crystal  symmetry  method  formation energy [eV per atom]
C₅Ge₂Si₃  R3m  DFT (LDA)  0.51